Simulation summary

Formula	Symmetry	System	Method	Result
Ga5PSb4	R3m	-	r²SCAN+SOC	density of states N(E) averaged over approximately EF ± 0.2 eV 0.019 states/eV per atom
D022 NbNi3	-	+1% uniaxial deformation along [110]	SG4	density of states N(E) averaged over approximately EF ± 0.2 eV 0.419 states/eV per atom; average Fermi velocity 4.019 10⁵ m/s; E(ε) − E(0) 0.949 meV/atom; uniaxial stress (+ tensile, − compressive) 2.710 GPa
TiN	P-6m2	at the lattice parameters of MoN	OFR2	density of states N(E) averaged over approximately EF ± 0.2 eV 0.395 states/eV per atom; average Fermi velocity 3.013 10⁵ m/s; DOS spin polarization near EF 29.52 %; max. atomic spin moment ms 0.632 Bohr magnetons
CaCuNiP2	I-4m2	-	HSE12s+SOC	density of states N(E) averaged over approximately EF ± 0.2 eV 0.190 states/eV per atom
Al4NPAs2	P-42m	ε_biax = +2% in the (001) plane	GGA-PBEsol	density of states N(E) averaged over approximately EF ± 0.2 eV 0.039 states/eV per atom; E(ε) − E(0) 6.082 meV/atom; ⟨σ∥⟩ (tension positive) 2.587 GPa
TiMoC	P31m	-	MS1	density of states N(E) averaged over approximately EF ± 0.2 eV 0.602 states/eV per atom
Zr2CdZn6	P6/mmm	-	GGA-PBEsol	density of states N(E) averaged over approximately EF ± 0.2 eV 0.557 states/eV per atom
YCoAl2	Cmcm	+1% uniaxial deformation along [100]	HSE	density of states N(E) averaged over approximately EF ± 0.2 eV 0.514 states/eV per atom; E(ε) − E(0) 0.710 meV/atom; uniaxial stress (+ tensile, − compressive) 1.226 GPa
Y2PtPdP2	P-6m2	-	r²SCAN	density of states N(E) averaged over approximately EF ± 0.2 eV 0.359 states/eV per atom
Mg2Pd	P-3m1	-	GGA-PBEsol	density of states N(E) averaged over approximately EF ± 0.2 eV 0.359 states/eV per atom; Hill-averaged shear modulus GH 30.19 GPa; Hill-averaged Young's modulus 79.33 GPa; C11 127.5 GPa; C12 62.09 GPa; C13 32.11 GPa
TaNbMo6	P4/mmm	+2% biaxial strain in (100), no Poisson relaxation	GGA-PBEsol	density of states N(E) averaged over approximately EF ± 0.2 eV 0.495 states/eV per atom; E(ε) − E(0) 21.89 meV/atom; ⟨σ∥⟩ (tension positive) 10.65 GPa
YAgCuIn	F-43m	-	SCAN	density of states N(E) averaged over approximately EF ± 0.2 eV 0.319 states/eV per atom; average Fermi velocity 7.655 10⁵ m/s
La2Ir2Cu	Immm	-	TM	density of states N(E) averaged over approximately EF ± 0.2 eV 0.631 states/eV per atom
Ir2InSn	P4/mmm	-	r²SCAN	density of states N(E) averaged over approximately EF ± 0.2 eV 0.262 states/eV per atom; direction-averaged Drude plasma frequency 6.500 eV; Drude plasma frequency for light polarized in the basal plane 5.415 eV; ωp ∥ c 8.254 eV; direction-averaged ρλ 11.75 10⁻¹⁶ Ω m²; basal-plane ρλ 16.58 10⁻¹⁶ Ω m²
BaPdSiGe2	I4mm	-	LDA	density of states N(E) averaged over approximately EF ± 0.2 eV 0.366 states/eV per atom
CaRuCuSi2	I-4m2	-	SOGGA11	density of states N(E) averaged over approximately EF ± 0.2 eV 0.565 states/eV per atom
TiAl6	C2/m	-	GGA-PBEsol	density of states N(E) averaged over approximately EF ± 0.2 eV 0.681 states/eV per atom
HfNb2TaC4	P2/m	-	TM	density of states N(E) averaged over approximately EF ± 0.2 eV 0.334 states/eV per atom
Ti6SiAs	Pm-3	-	HSEsol	density of states N(E) averaged over approximately EF ± 0.2 eV 0.989 states/eV per atom
Pt2AgZn	P4/mmm	P = 6 GPa	HISS	density of states N(E) averaged over approximately EF ± 0.2 eV 0.237 states/eV per atom
Cu2CdSnSeSTe2	Cm	-	r²SCAN-L	density of states N(E) averaged over approximately EF ± 0.2 eV 0.048 states/eV per atom
Mo2Cr3Fe	R-3m	P = 8 GPa	MS-B86bl	density of states N(E) averaged over approximately EF ± 0.2 eV 1.285 states/eV per atom
Sr2CaAg3	P4/mmm	-	r²SCAN	density of states N(E) averaged over approximately EF ± 0.2 eV 0.738 states/eV per atom; direction-averaged Drude plasma frequency 5.284 eV; Drude plasma frequency for light polarized in the basal plane 5.436 eV; ωp ∥ c 4.967 eV; direction-averaged ρλ 11.75 10⁻¹⁶ Ω m²; basal-plane ρλ 11.10 10⁻¹⁶ Ω m²
Ni2In3	P-3m1	-	MS0	density of states N(E) averaged over approximately EF ± 0.2 eV 0.319 states/eV per atom